With r2SCAN meta-GGA, we obtain for cubic Mg4Hf4Cu3AgZn4 (P-43m) a ΔHf of -0.15 eV/atom. Calculations on ZrTi2WC4 (C2/m) with TPSS (remark: doubtful: it includes the strain energy of another functional's geometry) yield a ΔHf of -0.77 eV/atom. With r2SCAN+SOC, we obtain for monoclinic Y3LuSi4 (Cm) a ΔHf of -0.90 eV/atom. Calculations on tetragonal PtAg8 (I4/mmm) with HSE06 hybrid DFT yield a ΔHf of -0.02 eV/atom. Calculations on monoclinic Sc2Pd2Ge (C2/c) with DFT (PBEsol) yield a ΔHf of -0.91 eV/atom. With PET-OMAD-S (machine-learned potential), we obtain for monoclinic SnSiGe2C (Cm) a ΔHf of 0.45 eV/atom. With HSE06 hybrid DFT, we obtain for hexagonal La12PdAuIn4 (P-62m) a ΔHf of -0.49 eV/atom. Calculations on orthorhombic Y3LuSc4In4O2 (Amm2) with DFT (PBEsol) (remark: doubtful: it relaxed to a cell whose proportions differ from the given one's by over 8%) yield a ΔHf of -1.26 eV/atom. Calculations on monoclinic Ti2NiAs (P21/m) with HSE06 hybrid DFT (remark: doubtful: it includes the strain energy of another functional's geometry) yield a ΔHf of -0.77 eV/atom. Calculations on monoclinic Nb2TaMo3W3 (Cm) with r2SCAN+D3(BJ) (remark: doubtful: it includes the strain energy of another functional's geometry) yield a ΔHf of -0.09 eV/atom. With r2SCAN+D3(BJ), we obtain for a sheet of Hf3TaSe8 (P2/m) (1 layer) a ΔHf of -1.28 eV/atom. Calculations on cubic LiTiFePt (F-43m) with PET-OMat-S (machine-learned potential) yield a ΔHf of -0.38 eV/atom.